First-principles data

Si adatom on a freestanding WSi₂N₄ monolayer by rev-vdW-DF2 (remark: not checked against measurements) -> binding energy of the free neutral atom to the sheet (positive if bound) 0.80 eV
NH3 adsorbed on Mo(321) precovered with 1.2 C6H6 per nm², 1.67 nm² cell by optB88-vdW//rev-vdW-DF2 (remark: the same calculation in rev-vdW-DF2 missed its lab check on clean surfaces; the clean surface's cell may differ in width) -> adsorption energy penalty vs. the clean surface (positive = weaker binding) 0.09 eV
zirconium at the coincidence-lattice interface of ruthenium (0001) with the nitrogen-terminated (111) face of TiN, substituting for Ru 0.8 Å from the interface plane, one solute atom per 1.01 nm², matched at 16:13 surface cells, rotated by 13.9°, TiN strained by 0.3% and 0.3% by r²SCAN (remark: not checked against measurements; an idealized interface, with no sites tried inside the TiN) -> solute segregation energy, referenced to a substitutional site in bulk Ru (negative values favour segregation) -2.77 eV
HfO₂ [Pca2₁, #29], (Ta_Hf–Sc_Hf) defect complex, charge +1, spin 1/2, about C1 symmetry, nucleus: O with 2 Hf at 2.02 to 2.12 Å and 1 Sc at 2.14 Å, 2.67 Å from the atom with the most spin by PBEsol on HSE06 geometries (remark: the electron may be partly the host's own) -> a_iso(¹⁷O) -5.41 MHz, A_dip(¹⁷O) (A∥ = A_iso + 2A_dip) -14.5 MHz, integrated spin magnetization in the atom's Voronoi volume 0.093 electrons
TS2 structure for aqueous-phase Si–O scission of Si(OSiH₃)F₂-OSiH₃ (a molecular model of SiO₂) by the OH⁻ anion, 2 further explicit waters, etchant at 1 mol/L, associative path; at this point: Si-O breaks by ωB97M-V/SMD//B3LYP-D4 -> Si-O Wiberg bond order (bond to the leaving group) 0.14, IAO charge on the central Si atom 2.02 e, intrinsic atomic orbital (IAO) charge of the departing oxygen -1.04 e
amorphous form of Ga₂O₃, Ga atom (with a share of the trapped electrons; neighbours O at 1.92, 2.01, 2.01 and 2.11 Å; nearest metal Ga at 2.46 Å; 3.34 Å from the defect) at interstitial H (charge -1; as a hydroxyl; nearest metals Ga at 2.5 Å, Ga at 2.6 Å, Ga at 3.1 Å, Ga at 3.1 Å and Ga at 3.2 Å) by r²SCAN (remark: such values missed their lab check; a learned potential made the glass; metals trap two of the electrons; includes a lasting rearrangement of the glass) -> ⁷¹Ga C_Q -13.9 MHz, electric field gradient asymmetry parameter 0.68
4H-SiC [P63mc], Si on C's site next to Ti on Si's site, 4H polytype, charge 0, on the C site with 4 Si at 1.89 Å and the Si site with 4 C at 1.88 to 1.89 Å, atom: Si with 3 Si at 2.17 to 2.18 Å and 1 Ti at 2.35 Å, part of the defect by PBEsol ΔSCF on r2SCAN geometries (remark: such values missed their lab check; the frozen core may make Si's shifts 10 to 20% too large) -> Si 2p BE shift referenced to the mean over Si sites in the pristine host -2.96 eV
Cu₂O(111) slab with 2.4 HBr per nm² adsorbed on its originally bare surface, 1.24 nm² cell by r2SCAN+rVV10 (remark: a rebuilt layer, which a real surface needn't reach; from a provisional projection) -> average H–O ICOHP of added H bonded to 1 O -9.24 eV, ICOBI_avg (H–O) for added H with 1 H–O bonds 0.75
amorphous GeO₂ network, reaction Ge-O + HBr → Ge-Br + H-O of one molecule with one Ge-O bond, at one 1.75 Å bond picked for a low transition state, with the attacked Ge bonded to 4 O, and the leaving O to 2 Ge at an angle of 127° to the bond by r2SCAN on r2SCAN+rVV10 geometries (remark: the same calculation in r2SCAN+rVV10 missed its lab check on reaction energies; a learned potential made the glass) -> ΔE_rxn (vs. free molecule + empty glass, negative = favourable) -0.60 eV
an O vacancy near the interface of SiO2 on relaxed Si0.25Ge0.75(001), 0.1 Å into the Si0.25Ge0.75 from interface 1, total charge 0, reaction: Si-Si + HF → Si-F + H-Si by RPBE (remark: one path at one site in one model; an end point may not be fully relaxed; the path dips below its end; not checked against measurements) -> reverse reaction barrier 1.38 eV
grain-boundary diffusion of Cu along the Σ11 (113)[1-10] symmetric tilt boundary of fcc Al by PBEsol (remark: the same calculation in r2SCAN missed its lab check) -> segregation energy from the Al lattice interior, most stable bulk site as reference (negative = stable segregation) -0.06 eV
the gas-phase oxidative addition NiCl2 + CH3CH2I → Ni(C2H5)Cl2I by PBE0-D3(BJ)//ωB97X-D3(BJ) (remark: the same calculation in ωB97M-V missed its lab check on activation energies; backside and radical paths weren't searched) -> Δ‡H at 298 K (triplet PES, referenced to separated reactants) 84.5 kJ/mol